{"formula": "interstitial H in a non-crystalline In-Ga-Sn mixed oxide (In:Ga:Sn = 4:1:1 by moles of metal)", "xc": "DFT-HSE06", "remark": "a learned potential made the glass; not checked against measurements", "standard deviation over sites of the lowest single-hop barrier (charge +1, the proton moves to another O) [eV]": 0.33}
{"formula": "H_i in amorphous InGaZnO4 with a low mass density of 5.53 g/cm³", "xc": "HISS", "remark": "a learned potential made the glass; not checked against measurements", "standard deviation over sites of the lowest single-hop barrier (charge +1, the proton moves to another O) [eV]": 0.28}
{"formula": "interstitial Cl in a non-crystalline In-Ga-Zn mixed oxide (In:Ga:Zn = 4:1:1 by moles of metal)", "xc": "DFT-r2SCAN", "remark": "a learned potential made the glass; not checked against measurements; a lower hop is often missed; one hop doesn't show how mobile it is", "standard deviation over sites of the lowest single-hop barrier (charge -1, Cl moves to another place) [eV]": 0.43}
{"formula": "a-SnO2 with interstitial H", "xc": "DD-PBE0", "remark": "a learned potential made the glass; not checked against measurements", "standard deviation over sites of the lowest single-hop barrier (charge +1, the proton moves to another O) [eV]": 0.31}
{"formula": "O interstitial in amorphous Ga-Zn-O (Ga:Zn = 1:5)", "xc": "HISS", "remark": "a learned potential made the glass; not checked against measurements; it may sooner change its charge at some sites; a lower hop is often missed", "standard deviation over sites of the lowest single-hop barrier (charge -2, the spare oxide ion moves on) [eV]": 0.33}
{"formula": "a-In2O3 with interstitial F", "xc": "HSE06 (relaxed in HSE06)", "remark": "a learned potential made the glass; not checked against measurements; a lower hop is often missed; one hop doesn't show how mobile it is", "standard deviation over sites of the lowest single-hop barrier (charge -1, F moves to another place) [eV]": 0.38}
{"formula": "interstitial H in amorphous In-Ge oxide (In:Ge = 5:1)", "xc": "HSE06 (relaxed in HSE06)", "remark": "a learned potential made the glass; not checked against measurements", "standard deviation over sites of the lowest single-hop barrier (charge +1, the proton moves to another O) [eV]": 0.28}
{"formula": "O-site Cl dopant in amorphous InGaZnO (In/Ga/Zn = 1/3/2)", "xc": "DFT-HSE06", "remark": "a learned potential made the glass; not checked against measurements; a lower hop is often missed; one hop doesn't show how mobile it is", "standard deviation over sites of the lowest single-hop barrier (charge +1, Cl moves to another place) [eV]": 0.70}